SiCl4 on hydroxylated β-Ga2O3(010) (5.8 terminal and 5.8 bridging OH per nm²), coverage 0.73 per nm², reacted: split into SiCl3 (on O) and Cl (on Ga), 1 Si-Cl bond opened by ωB97M-V//r2SCAN+rVV10 (remark: not checked against measurements; other products may be lower) -> reactive adsorption energy from the gas (negative if exothermic) -2.02 eV
MeSO3H adsorbed on hydroxylated anatase TiO2(001), with 4.7 terminal OH per nm², coverage 0.78 per nm², reacted: split into CH3SO3 (on Ti) and H (on O), 1 O-H bond opened by r2SCAN+rVV10 (remark: not checked against measurements; the real surface's reconstruction is left out; other products may be lower) -> reactive adsorption energy from the gas (negative if exothermic) -1.62 eV
GeCl4(ads) on bare α-phase Al2O3(0001), coverage 0.73 per nm², reacted: split into GeCl3 (on Al and O) and Cl (on Al), 1 Ge-Cl bond opened by ωB97M-V//r2SCAN+rVV10 (remark: not checked against measurements; other products may be lower) -> reactive adsorption energy from the gas (negative if exothermic) -1.99 eV
N2O on clean Co(0001), coverage 1.19 per nm², reacted: split into N2 (on Co) and O (on Co), 1 N-O bond opened by rev-vdW-DF2 (remark: the same calculation in r2SCAN+rVV10 missed its lab check; other products may be lower) -> reactive adsorption energy from the gas (negative if exothermic) -3.58 eV
atomic O adsorbed on α-quartz SiO2(10-10) with 7.6 vicinal silanols per nm², coverage 0.76 per nm², reacted: O2H (with OH from the surface, on Si) by rev-vdW-DF2//r2SCAN+rVV10 (remark: the same calculation in r2SCAN+rVV10 missed its lab check; other products may be lower) -> reactive adsorption energy from the gas (negative if exothermic) -1.93 eV
TiCl4 adsorbate on the clean (110) face of rutile-structured GeO2, coverage 0.93 per nm², reacted: split into TiCl3 (on Ge and O) and Cl (on Ge), 1 Ti-Cl bond opened by r2SCAN+rVV10 (remark: not checked against measurements; depends on the slab's thickness; other products may be lower) -> reactive adsorption energy from the gas (negative if exothermic) -2.06 eV
MoCl5 adsorbed on bare monoclinic HfO2(-111), coverage 0.76 per nm², reacted: split into MoCl4 (on Hf and O) and Cl (on Hf), 1 Mo-Cl bond opened by RPBE-D3//r2SCAN+rVV10 (remark: not checked against measurements; other products may be lower) -> reactive adsorption energy from the gas (negative if exothermic) -3.86 eV
octafluorocyclobutane adsorbed on bare NiSi(010), in the setting Pnma, whose b is the shortest axis, coverage 0.89 per nm², reacted: split into C4F6 (unbound) and 2 × F (on Si), 2 C-F bonds opened by r2SCAN+rVV10 (remark: not checked against measurements; the thin slab distorts; the surface is metastable, as it has a lower form; other products may be lower) -> reactive adsorption energy from the gas (negative if exothermic) -4.18 eV
AlMe3 adsorbed on GaAs(100)-(2×2), ending in As-S pairs, coverage 0.78 per nm², reacted: split into AlC2H6 (on As and S) and CH3 (on As), 1 Al-C bond opened by rev-vdW-DF2//r2SCAN+rVV10 (remark: not checked against measurements; counts from the monomer, though the vapour can be largely dimers; other products may be lower) -> reactive adsorption energy from the gas (negative if exothermic) -1.40 eV
SiH2(NMe2)2 adsorbed on bare Ru(0001), coverage 0.99 per nm², reacted: split into SiC4H13N2 (on Ru) and H (on Ru), 1 Si-H bond opened by rev-vdW-DF2 (remark: the same calculation in r2SCAN+rVV10 missed its lab check; other products may be lower) -> reactive adsorption energy from the gas (negative if exothermic) -3.74 eV
atomic Cl adsorbed on 4H-SiC(0001), with one H on each top Si atom, coverage 1.02 per nm², reacted: HCl (with H from the surface, unbound) by r2SCAN+rVV10 (remark: not checked against measurements; other products may be lower) -> reactive adsorption energy from the gas (negative if exothermic) -0.92 eV
RuO4 adsorbed on Cl-terminated Si(100)-(2×1) with one Cl per dimer atom, coverage 0.85 per nm², reacted: split into Ru (on Si) and 4 × O (on Si), 4 Ru-O bonds opened by HSE06-D3//r2SCAN+rVV10 (remark: not checked against measurements; other products may be lower) -> reactive adsorption energy from the gas (negative if exothermic) -8.43 eV